Task: estimate the DFT (r2SCAN) result for CaMg3Ta2N6 in P1, no. 1 (remark: doubtful).
Answer: hole mass (harmonic mean over directions) 2.465 m_e

Q: What does DFT (LDA) give for Cs2Na3LiF6 in C2, no. 5 (remark: doubtful)?
A: The hole mass (harmonic mean over directions) is 2.104 m_e.

Q: What does rMGGAC give for BaTaNbO6 in Cm, no. 8 (remark: doubtful)?
A: The hole mass (harmonic mean over directions) is 1.433 m_e.

Task: estimate the DFT (r2SCAN) result for AgIn2GaF6 in P-3m1, no. 164 (remark: doubtful).
Answer: hole mass (harmonic mean over directions) 1.668 m_e

Task: estimate the TASK result for La2OS2 in P4/nmm, no. 129.
Answer: hole mass (harmonic mean over directions) 1.372 m_e

Task: estimate the DFT (r2SCAN) result for Cs4RbAgO2Te in P4/mmm, no. 123 (remark: doubtful).
Answer: hole mass (harmonic mean over directions) 1.714 m_e

Task: estimate the r2SCAN+D3(BJ)+SOC result for Rb5CuSbAs in R3m (remark: doubtful).
Answer: hole mass (harmonic mean over directions) 1.292 m_e

Task: estimate the DFT (r2SCAN) result for Sc2Te3 in R-3c, no. 167.
Answer: hole mass (harmonic mean over directions) 0.188 m_e